Simulation summary

CaLaPt4 [F-43m] | r²SCAN | electrical resistivity at 300 K: 33.1 micro-ohm cm
Pt2Au [Immm] | rSCAN | heat of formation: 0.08 eV atom⁻¹
ZrTi2Ru3 [P4/mmm] | OFR2 | heat of formation: -0.71 eV atom⁻¹
IrSbS [Pca21] | r²SCAN | calculated bandgap energy: 1.29 eV